Simulation summary

[GGA-PBEsol] Q³ α-cristobalite SiO2(101) surface (4.9 SiOH nm⁻²), band of the antisymmetric C-H stretch of CH3 bonded to N (the lower in wavenumber of 2 such; 3 modes per cell) at the reacting site after the step O-SiMe3* + Sn(NMe2)4 → O-Sn(NMe2)3* + SiMe3(NMe2) (earlier: SiMe3(NMe2) binds at O-H and loses NMe2 as HNMe2), simulation cell of 1.6 nm² (remark: not checked against measurements; the product may have lower forms): infrared intensity (per cell, field normal to the surface) = 8.0 km/mol